Simulation summary

HSE06-D3(BJ)//r2SCAN+rVV10 predicts that the reaction Cl* + H* → HCl(g) (recombinative desorption) at facing atoms of two dimer rows (Si-Cl and Si-H) on otherwise clean Si(001)-2×1 (2.36 nm² cell) (remark: r2SCAN+rVV10 missed its lab check on barriers; a spin crossing wasn't calculated; a state with two lone dangling bonds may have a lower, spin-polarized form) has an activation barrier of 2.21 eV, a reverse barrier (from the adsorbed products) of 0.06 eV and an overall barrier (largest rise from any state to a later one, desorption included) of 2.60 eV.

HSE06-D3(BJ)//r2SCAN+rVV10 predicts that the etch step (*O)2Si(OH)2 + HBr(g) → (*O)2SiBr(OH) + H2O(g) (HBr replacing OH) on α-quartz SiO2(0001) with 9.7 geminal silanols per nm² (1.44 nm² cell) (remark: r2SCAN+rVV10 missed its lab check on barriers) has an activation barrier (from the adsorbed state) of 0.97 eV, a transition-state energy (relative to the separated reactants) of 0.70 eV, a reverse barrier (from the adsorbed products) of 0.46 eV and an overall barrier (largest rise from any state to a later one, desorption included) of 0.97 eV.